{"formula": "Si2ON2", "sg": "Cmc21", "xc": "derived from the Bethe-Salpeter equation (on r2SCAN's bands, from G0W0's gap), with any spin-orbit correction", "excitation energy of the lowest optically active exciton, including any spin-orbit correction [eV]": 7.14}
{"formula": "CaZn2F6", "sg": "P-31m", "xc": "derived from the Bethe-Salpeter equation (on r2SCAN's bands, from G0W0's gap), with any spin-orbit correction", "excitation energy of the lowest optically active exciton, including any spin-orbit correction [eV]": 7.96}